Simulation summary

According to r2SCAN meta-GGA, Ni4 Pd3 V1 in #139 has a Curie temperature of 102 K, a mean field temperature of 127 K, a Curie Weiss temperature of 127 K and a magnon bandwidth of 135 meV.

At the r2SCAN meta-GGA level, Ag1 Ba2 Ge1 Pd6 in #12 shows an electrons per atom (filled shells, Ge 4s) of 1.5, a band centre from the Fermi level (filled shells, Ge 4s) of -9.16 eV, an electrons per atom (filled shells, Ge 4p) of 2.8 and a band centre from the Fermi level (filled shells, Ge 4p) of -3.47 eV.

According to r²SCAN+rVV10 shifted to the HSE06 gap, Ca(ClO2)2 in Ccce has a refractive index at 589 nm (along a) of 1.85, a refractive index at 589 nm (along b) of 1.74 and a refractive index at 589 nm (along c) of 1.84.

At the r²SCAN+rVV10 level, Ag2 S2 Se2 Sn1 Sr1 in #5 shows a bulk modulus of 43 GPa.